Computed values

Calculations on orthorhombic AlCoSc in No. 62 with r2SCAN yield a plasma frequency of 2.26 eV, a rms Fermi velocity of 2.07 ×10⁵ m/s, a resistivity times mean free path of 21.6 ×10⁻¹⁶ Ω m², a lowest plasma frequency of 2.07 eV, a highest plasma frequency of 2.56 eV and a resistivity times mean free path along best axis of 17.5 ×10⁻¹⁶ Ω m².

Calculations on La3Pt2Zn9 in Immm with r2SCAN yield a reflectance (450 nm) of 57 %, a reflectance (550 nm) of 59 %, a reflectance (633 nm) of 61 % and a reflectance (650 nm) of 61 %.

Calculations on monoclinic As3Ge2Si in No. 12 with r²SCAN + spin-orbit coupling yield a r2SCAN gap with the coupling of 0.74 eV.

With r2SCAN, we obtain for orthorhombic AgIr5Sc6 in No. 71 a width of hyperbolic range of 0.00 eV and a mean interband ε2 from 800 to 2500 nm of 55.